Simulation summary

| compound | theory | remark | energy at the step's foot relative to the terrace [eV] |
|---|---|---|---|
| single Rh adatom at an A-type step on Rh(111) with Sn in every other edge site | RPBE | the added element's arrangement is assumed | -1.026 |
| single Cu adatom at a B-type step on Cu(111) with W in every other edge site | r2SCAN+rVV10 | the adatom is partly embedded, or the surface buckles under it; the added element's arrangement is assumed | -1.007 |